| crystal | space group | functional | remark | E − E(P63/m) [meV atom⁻¹] |
|---|---|---|---|---|
| willemite-II Si3N4 | I-43d | GGA-PBE | doubtful: it includes the strain energy of another functional's geometry | 99.73 |
| cubic spinel Ge<sub>3</sub>N<sub>4</sub> | - | GGA-PBE | - | 72.99 |